DFT results

α-PbO₂ form of TiO₂ co-doped on the Ti sublattice with 1 B and 1 Ta per 8 formula units, stress-free P1 structure, lowest-energy arrangement identified by r2SCAN+rVV10 (remark: not checked against measurements; the α-PbO2-type cell's phonons weren't tested) → smallest lattice constant 4.620 Å, median of the lattice constants a, b and c 4.871 Å, length of the longest cell axis 5.513 Å, V/f.u. 31.01 Å³, max. displacement from ideal site 1.15 Å
8-formula-unit cell of brookite TiO₂ with 4 Te substituted for Ti, single SQS, zero stress, space group P1 by r2SCAN+rVV10 (remark: not checked against measurements; the brookite cell's phonons weren't tested) → smallest lattice constant 5.268 Å, median of the lattice constants a, b and c 5.334 Å, length of the longest cell axis 11.182 Å, V/f.u. 39.08 Å³, max. displacement from ideal site 1.18 Å
brookite TiO2 with 1 Al for Ti and 1 Sb for Ti in 8 formula units, stress-free P1 structure, lowest-energy arrangement identified by r2SCAN+rVV10 (remark: not checked against measurements; the brookite cell's phonons weren't tested) → smallest lattice constant 5.151 Å, median of the lattice constants a, b and c 5.425 Å, length of the longest cell axis 9.149 Å, V/f.u. 31.96 Å³, max. displacement from ideal site 0.16 Å
anatase TiO2 with 1 N for O and 1 interstitial H in 8 formula units, lowest arrangement found, stress-free, space group Cm by r2SCAN+rVV10 (remark: not checked against measurements) → smallest lattice constant 3.767 Å, median of the lattice constants a, b and c 3.794 Å, length of the longest cell axis 9.552 Å, V/f.u. 34.13 Å³, max. displacement from ideal site 0.46 Å
CaHfO₃ ilmenite, R3̄ symmetry, under stress-free conditions by r2SCAN+rVV10 (remark: not checked against measurements; the ilmenite-type cell's phonons weren't tested) → smallest lattice constant 5.528 Å, median of the lattice constants a, b and c 5.528 Å, length of the longest cell axis 15.132 Å, V/f.u. 66.74 Å³, max. displacement from ideal site 0.06 Å
brookite TiO2 with 1 Al for Ti and 1 Ta for Ti in 16 formula units, stress-free P1 structure, lowest-energy arrangement identified by r2SCAN+rVV10 (remark: not checked against measurements; the brookite cell's phonons weren't tested) → smallest lattice constant 5.128 Å, median of the lattice constants a, b and c 5.437 Å, length of the longest cell axis 9.159 Å, V/f.u. 31.92 Å³, max. displacement from ideal site 0.13 Å
anatase TiO2 with 2 Y for Ti and 2 F for O in 8 formula units, lowest arrangement found, stress-free, space group P-1 by r2SCAN+rVV10 (remark: not checked against measurements; the anatase cell is partly reconstructed) → smallest lattice constant 3.661 Å, median of the lattice constants a, b and c 3.741 Å, length of the longest cell axis 10.804 Å, V/f.u. 36.53 Å³, max. displacement from ideal site 1.06 Å
α-PbO2-type TiO2 with 2 Ce for Ti in 8 formula units, one quasi-random cell, stress-free, space group Pc by r2SCAN+rVV10 (remark: not checked against measurements; the α-PbO2-type cell is partly reconstructed; the α-PbO2-type cell's phonons weren't tested) → smallest lattice constant 4.880 Å, median of the lattice constants a, b and c 4.963 Å, length of the longest cell axis 5.567 Å, V/f.u. 33.69 Å³, max. displacement from ideal site 0.45 Å
α-PbO₂-type polymorph of TiO₂ with 1 Gd-for-Ti and 1 F-for-O substitutions in 8 f.u., stress-free P1 structure, lowest-energy arrangement identified by r2SCAN+rVV10 (remark: not checked against measurements; the α-PbO2-type cell is partly reconstructed; the α-PbO2-type cell's phonons weren't tested) → smallest lattice constant 4.674 Å, median of the lattice constants a, b and c 4.955 Å, length of the longest cell axis 5.553 Å, V/f.u. 32.13 Å³, max. displacement from ideal site 0.39 Å
anatase TiO₂ supercell of 16 formula units with 2 Ti replaced by Al and 1 O vacancy, lowest in energy of the arrangements tried, relaxed to σij = 0, P2/m space group by r2SCAN+rVV10 (remark: not checked against measurements) → smallest lattice constant 3.720 Å, median of the lattice constants a, b and c 3.811 Å, length of the longest cell axis 9.612 Å, V/f.u. 34.07 Å³, max. displacement from ideal site 1.21 Å
ilmenite-type CaGeO3, stress-free, space group R-3 by r2SCAN+rVV10 (remark: not checked against measurements; the ilmenite-type cell's phonons weren't tested) → smallest lattice constant 5.142 Å, median of the lattice constants a, b and c 5.142 Å, length of the longest cell axis 15.066 Å, V/f.u. 57.49 Å³, max. displacement from ideal site 0.15 Å
anatase TiO₂ supercell of 8 formula units with 2 Ti replaced by B and 1 O vacancy, stress-free P1 structure, lowest-energy arrangement identified by r2SCAN+rVV10 (remark: not checked against measurements; the anatase cell is probably only metastable) → smallest lattice constant 3.710 Å, median of the lattice constants a, b and c 3.823 Å, length of the longest cell axis 9.439 Å, V/f.u. 33.43 Å³, max. displacement from ideal site 1.20 Å